Simulation summary

With GGA-PBEsol, we obtain for a F-on-N substitution (site 2 of 2) in Nb6CN2 (space group P312) (substitution level 1/6) a substitution energy of 2.11 eV.
Calculations on a Co-on-Ru substitution in Ru2Al3 (space group I4/mmm) (substitution level 1/10) with GGA-PBEsol yield a substitution energy of 0.40 eV.
With SOGGA11, we obtain for Si substituting for Al (site 1 of 3) in Ca2IrPt3Al4 (space group C222) (1 in 12) (remark: doubtful: it includes the strain energy of another functional's geometry) a substitution energy of 0.49 eV.
With r2SCAN meta-GGA, we obtain for a Ga-on-Sb substitution (11-fold site) in Li2Sb (space group P-62c) (substitution level 1/12) (remark: doubtful) a substitution energy of 1.96 eV.